Simulation summary

wurtzite AlN (#186), complex formed by a B dopant on an Al site and a Ga dopant on an Al site, charge +1, spin 1/2, about C1 symmetry, nucleus: N with 3 Al at 1.88 to 1.90 Å, with the most spin | HSE06 | nitrogen-14 hyperfine interaction tensor eigenvalue closest to zero: -12.3 MHz | intermediate-magnitude principal value of the ¹⁴N hyperfine tensor: -12.5 MHz | largest-magnitude principal value of the ¹⁴N hyperfine tensor: 98.4 MHz | core-polarization contribution to the ¹⁴N isotropic hyperfine coupling constant: -36.5 MHz